At the HSE06 ΔSCF on r2SCAN+rVV10 geometries level, an O atom (bonded to Mo) of intact adsorbed MoO2Cl2 on Si(100)-(2×1), with one F on each dimer atom (coverage 0.85 per nm²) (remark: not checked against measurements; a bond of the surface opens; less sure, as electrons probably drifted into a level that the hole pulls down) shows an EB(O 1s) − EB(O 1s, O bonded to Mo in MoO2Cl2 gas) of -1.31 eV. At the RPBE ΔSCF on r2SCAN+rVV10 geometries level, an O atom (bonded to C and Al, and to 2 Mo of the surface) of intact adsorbed AlMe2(OiPr) on half-monolayer (2×1) phase of O in triply coordinated sites on Mo(110) (adsorbate coverage of 0.89 per nm²) (remark: not checked against measurements; at best metastable, as a reacted form is lower) shows a core-level O 1s binding-energy shift (relative to O bonded to C and Al in gaseous AlMe2(OiPr), after adding the adsorbate-free surface's work function) of -0.11 eV. At the LAK ΔSCF on r2SCAN geometries level, an O atom (neighbours Zn at 1.89 Å (which has 3 O), Ga at 1.92 Å (4 O), Ga at 2.13 Å (5 O), In at 2.22 Å (5 O); 1.81 Å from the defect) at an O vacancy (charge +2; the missing O was bonded to 1 In, 1 Ga and 2 Zn; nearest metals Zn at 2.0 Å, Ga at 2.1 Å, Zn at 2.1 Å, In at 2.9 Å and Zn at 3.1 Å) in amorphous InGaZnO4 of low density (4.75 g/cm³) (remark: not checked against measurements; a learned potential made the glass; without the cell's charged background, about 0.2 eV higher per unit of positive charge) shows an O 1s core-level binding energy shift relative to the O average in the defect-free film of 0.83 eV. At the r2SCAN ΔSCF on HSE06 geometries level, an O atom (bonded to 2 Si at 1.61 to 1.68 Å with an angle of 131°; 3.1 Å from the defect's centre; 1.4 Å into the amorphous SiO2 from the interface) at a Si dangling bond (backed by three Si, a centre of the Pb family) (charge -1; 0.7 Å into the Si from the interface) in a stack of SiO2 on Si(001) under 1.5% biaxial tension (remark: atoms' shifts narrowly missed their lab check; one small model of the interface) shows an O 1s core-electron binding energy shift (ΔCEBE), zeroed at the interior average of the amorphous SiO2 film without the defect of -1.57 eV. According to HSE06 ΔSCF on r2SCAN geometries, an O atom (of a hydroxyl; neighbours Ga at 1.91 Å (which has 4 O), Zn at 2.02 Å (4 O), Zn at 2.21 Å (4 O); H at 1.015 Å; 1.01 Å from the defect) at interstitial H (charge -1; as a hydroxyl; nearest metals Zn at 2.2 Å, Ga at 2.3 Å, Zn at 2.5 Å, Zn at 2.6 Å and Zn at 2.7 Å) in a-GaZnO (Ga:Zn = 1:5) (remark: a learned potential made the glass; metals trap two of the electrons, and in HSE06 such forms are almost never as stable as charge +1; includes a lasting rearrangement of the glass; without the cell's charged background, about 0.2 eV higher per unit of positive charge) has an O 1s core-level binding energy shift relative to the O average in the defect-free film of 1.16 eV. At the r2SCAN ΔSCF level, a native Al interstitial (Al_{i}) in alpha-Al2O3 (charge -1, atom: O with 4 Al at 1.82 to 2.33 Å, 3.3 Å from the defect) (remark: such values missed their lab check) shows an O 1s binding energy shift with respect to the pristine bulk of -1.03 eV, an initial-state O 1s binding-energy shift with respect to the pristine crystal of -0.78 eV and a ΔEB(O 1s) due to final-state effects (vs. the pristine host) of -0.25 eV. According to PBEsol ΔSCF on r2SCAN geometries, an O atom (bonded to 2 Ti at 2.12 to 2.32 Å and 2 Zr at 2.13 to 2.17 Å; 2.9 Å from the defect's centre; 1.6 Å into the orthorhombic Hf0.5Zr0.5O2 from the electrode's outer plane that the polarization points towards) at Al on Ti's site (in the electrode's outer plane that the polarization points towards) in a stack of TiN(111)/orthorhombic Hf0.5Zr0.5O2/TiN(111) stack (remark: atoms' shifts narrowly missed their lab check; one small model of the interface; includes a wider rearrangement of the stack; atoms move off their sites; the stack's own moments are left out) has an O 1s core-level shift relative to the same atom in the defect-free structure of -0.35 eV, an O 1s ΔBE, initial-state part (with defect minus without, same atom) of -0.44 eV and a final-state contribution to the O 1s core-level shift relative to the same atom without the defect of 0.09 eV. According to PBEsol ΔSCF on r2SCAN geometries, an O atom (bonded to 5 Hf at 2.24 to 2.70 Å; 4.3 Å into the amorphous HfO2 from the electrode's outer plane) in a stack of amorphous HfO2 between TaN(001) electrodes (remark: atoms' shifts narrowly missed their lab check; one small model of the interface; the shift's zero is unsure by a few tenths of an eV) has a ΔBE(O 1s) vs. the mean in amorphous HfO2 at 3–5.5 Å from the metal of -0.04 eV, an O 1s BE shift excluding final-state screening, referenced to the mean line of the amorphous HfO2 region 3 to 5.5 Å from the metal of 0.20 eV and a total minus initial-state O 1s core-level shift (both relative to the mean line in amorphous HfO2 at 3 to 5.5 Å from the metal) of -0.24 eV. At the r2SCAN ΔSCF on HSE06 geometries level, an O atom (bonded to 2 Si at 1.61 to 1.67 Å with an angle of 134°; 3.0 Å from the defect's centre; 1.4 Å into the amorphous SiO2 from the interface) at a Si dangling bond (backed by two Si and one Ge, a centre of the Pb family) with B in place of the Si (charge -1; spin moment 1 μB; 1.1 Å into the Si0.5Ge0.5 from the interface) in a stack of SiO2/Si0.5Ge0.5(001) strained to Si (remark: atoms' shifts narrowly missed their lab check; one small model of the interface; the alloy is an ordered stand-in; the mean of any spin-split line) shows an O 1s core-electron binding energy shift (ΔCEBE), zeroed at the interior average of the amorphous SiO2 film without the defect of -1.41 eV. According to LAK ΔSCF on r2SCAN geometries, an O atom (of a hydroxyl; neighbours Ga at 1.91 Å (which has 5 O), In at 2.16 Å (6 O); H at 0.979 Å; 0.98 Å from the defect) at interstitial H (charge +1; as a hydroxyl; nearest metals Ga at 2.4 Å, Ga at 2.7 Å, In at 2.7 Å, Zn at 2.8 Å and Ga at 2.9 Å) in amorphous indium gallium zinc oxide with an atomic ratio of In:Ga:Zn = 2:3:1 (remark: a learned potential made the glass; without the cell's charged background, about 0.2 eV higher per unit of positive charge) has an O 1s core-level binding energy shift relative to the O average in the defect-free film of 1.44 eV. According to LAK ΔSCF on r2SCAN geometries, an O atom (neighbours Ga at 1.80 Å (which has 4 O), Ga at 1.87 Å (4 O), Ga at 1.91 Å (5 O)) in amorphous indium gallium zinc oxide with an atomic ratio of In:Ga:Zn = 1:2:1 (melt-quench model no. 1, without defects) (remark: not checked against measurements; a learned potential made the glass) has an O 1s core-level binding energy shift relative to the O average in the defect-free film of 0.93 eV. According to HSE06 ΔSCF on r2SCAN geometries, the O atom (of those within 4 Å) whose 1s level changes most at an O vacancy holding one H (charge +1) in amorphous indium gallium zinc oxide with an atomic ratio of In:Ga:Zn = 3:1:1 (remark: not checked against measurements; a learned potential made the glass; without the cell's charged background, about 0.2 eV higher per unit of positive charge; some sites include a lasting rearrangement of the glass) has a site-averaged O 1s CLS (12 sites, site BE minus mean O BE in the defect-free film) of 0.18 eV, a ΔBE(O 1s) relative to the O mean in the defect-free film (min of 12 sites) of -0.36 eV and a highest O 1s core-level shift among 12 sites, relative to the mean O 1s binding energy of the defect-free film of 1.10 eV. At the HSE06 ΔSCF on r2SCAN geometries level, an O atom (neighbours Zn at 2.00 Å (which has 4 O), Zn at 2.01 Å (4 O), In at 2.15 Å (6 O), Zn at 2.20 Å (5 O)) in a-InZnO (In:Zn = 2:1) (melt-quench model no. 2, without defects) (remark: not checked against measurements; a learned potential made the glass) shows an O 1s core-level binding energy shift relative to the O average in the defect-free film of -0.09 eV. At the HSE06 ΔSCF on r2SCAN geometries level, F at the O position complexed with F at the O position (FO–FO) in rutile (TiO2) (charge +2, atom: O with 3 Ti at 1.82 to 2.02 Å, 3.9 Å from the defect) (remark: such values missed their lab check) shows an O 1s binding energy shift with respect to the pristine bulk of 0.30 eV. At the PBEsol ΔSCF on r2SCAN+rVV10 geometries level, an O atom (bonded to H and C, and to Ga of the surface; donating an H bond to N) of intact adsorbed EtOH on clean GaN(10-10) surface (adsorbate coverage of 1.01 per nm²) (remark: not checked against measurements; at best metastable, as a reacted form is lower) shows a core-level O 1s binding-energy shift (relative to O bonded to H and C in gaseous EtOH) of -1.39 eV. At the r2SCAN ΔSCF on HSE06 geometries level, an O atom (bonded to 2 Si at 1.62 to 1.64 Å with an angle of 132°; 4.3 Å from the defect's centre; 5.4 Å into the amorphous SiO2 from the interface) at an O vacancy (charge +2; 4.0 Å into the amorphous SiO2 from the interface) in a stack of SiO2-covered 4H-SiC(11-20) (remark: atoms' shifts narrowly missed their lab check; one small model of the interface; not converged with the cell's size) shows an O 1s core-electron binding energy shift (ΔCEBE), zeroed at the interior average of the amorphous SiO2 film without the defect of 1.01 eV.